According to r²SCAN+rVV10, Pnma SrGd2O4 (001) with a Fd-3m Si (111) overlayer has a shortest film–substrate distance of 1.68 Å.

At the r²SCAN+rVV10 level, Al3Sc (111) deposited on AlF3 (11−20) (rhombohedral trifluoride type) shows an interface spacing of 2.05 Å.

At the r²SCAN+rVV10 level, P-3m1 Ag2F (01-11) with an I4/mmm TiAl3 (101) overlayer shows an ideal work of separation (W_sep) of 2.86 J/m2, a shortest film–substrate distance of 1.75 Å and a ΔΦ (film relative to the substrate) of -0.280 eV.

At the r²SCAN+rVV10 level, P63/mmc Re(0001) on R-3m Bi2Te3(0001) shows a shortest film–substrate distance of 2.66 Å and an interface dipole barrier of 0.313 eV.

At the r²SCAN+rVV10 level, I4/mmm Ba4As2O (001) with an Im-3m W (100) overlayer shows a shortest film–substrate distance of 2.60 Å and an interface dipole barrier of 1.98 eV.

According to r2SCAN, an amorphous SiO2/HfO2 gate stack with 75% Ti–25% Te oxide dipole layer (remark: a learned potential made the glass) has a Vth change of -0.373 V, a change in thickness on adding the layer of 2.77 Å and a (E − E_crystalline oxide) per cation of 0.035 eV.

At the r²SCAN+rVV10 with HSE06 band edges level, monolayer phosphorene stacked on monolayer HgI2 (remark: this method failed a lab check: barrier for holes) shows a band offset VBM(bottom layer) − VBM(top layer) of -1.05 eV.

According to r²SCAN+rVV10 with HSE06 band edges, Au (111) deposited on ZnGa2O4 (001) (spinel type) has an n-type Schottky barrier height of 1.91 eV.